Computed values

La2Cu2Cd (Cmmm) by r2SCAN with the coupling to phonons → γ (r2SCAN, with SOC correction if any) 15.91 mJ/(mol K²)
Cs2NaBiCl6 (Fm-3m) by r2SCAN's bands fitted to HSE06's (with spin-orbit coupling) → E_CBM − E_VBM of the bands used (HSE06+SOC) 3.72 eV
orthorhombic NaSi2N3(110) slab (Cmc2_1, no. 36) by r2SCAN meta-GGA → surface energy σ 1.56 J/m^2
orthorhombic Y3NiGa10 (Pmmm, no. 47) by r2SCAN meta-GGA → calculated E_gap 0.00 eV
AgZn3GaS5 (P1) by r2SCAN+rVV10 → magnetization M 0.00 μB/atom
hexagonal La3MgBi5 (P6_3/mcm, no. 193) by r2SCAN meta-GGA → plasma frequency anisotropy ωp,mid/ωp,max along the principal axes 0.73, flat-surface absorptance averaged over the solar spectrum 48 %, visible light transmission (VLT) at 200 nm film thickness 0.00 %, LSPR quality factor −ε′/ε″ (λ = 555 nm) 0.00, reflectance R at λ = 555 nm 50 %, ΔR between polarizations at 555 nm 2 points
tetragonal ScAsTe (P4/nmm, no. 129), temperature: 300 by HSE06 hybrid DFT (remark: without scattering by electrons; metallic, and in good metals electrons carry most of the heat; the lattice part leaves out scattering by electrons, so may be too high) → largest principal value of the lattice thermal conductivity tensor at 300 K (HSE06, phonon BTE) 5.09 W/(m K), isotropic average of κl at 300 K in the absence of isotopic disorder (HSE06 Boltzmann transport calculation) 4.00 W/(m K), HSE06 lattice thermal conductivity in the a direction at 300 K from the phonon BTE 5.09 W/(m K), lattice thermal conductivity along the b axis at 300 K from the Boltzmann transport equation with HSE06 5.09 W/(m K), lattice thermal conductivity along the c axis at 300 K (BTE, HSE06) 1.66 W/(m K)
orthorhombic CaCu3Zn2 (Cmmm, no. 65) by r2SCAN meta-GGA → ω_max(Γ) without LO-TO splitting 242 1/cm, wavenumber of the softest optical phonon 106 1/cm, frequency of Ca vibrating in phase with its periodic images 171.6 1/cm
anti-Ruddlesden–Popper Ca4As2O (I4/mmm) by HSE06 hybrid DFT → calculated E_gap 1.93 eV
chalcopyrite silver gallium disulfide (I-42d, no. 122) by perturbation theory (r2SCAN) → clamped-ion permittivity ε∞ used for AMSET transport calculations 6.3
orthorhombic Tm2Hg (Pnma, no. 62) by r2SCAN+rVV10 → average volume per atom 25.5 Å^3/atom
CaGeSe2 (R-3m) by r2SCAN+rVV10 → average volume per atom 24.2 Å^3/atom
Ti4SiC2 (Cmcm) by r2SCAN meta-GGA → average volume per atom 13.1 Å^3/atom
cubic BaSrNbSiO6 (F-43m, no. 216) by GGA-PBEsol → bulk modulus B 196 GPa
C49 titanium disilicide by the RPA on two polymorphs (on r2SCAN's orbitals) → RPA energy relative to the other polymorph -5 meV per atom
CrVO4-type titanium(III) orthophosphate by r2SCAN meta-GGA → G-modulus 64 GPa, Young's modulus 160 GPa